Crystal & Space group & Case & Functional & Remark & Result \\
\hline
SrBeSbH & P3m1, no. 156 & -3% uniaxial strain along [0001] & HSE & without LO-TO splitting & highest zone-center phonon frequency 1540 cm⁻¹ \\
Cu$_2$InGaSe$_4$ & I-4, no. 82 & -1% uniaxial strain along [110] & SevenNet-0 (machine-learned potential) & - & lowest optical phonon at the zone centre (negative if imaginary) 49.15 cm⁻¹ \\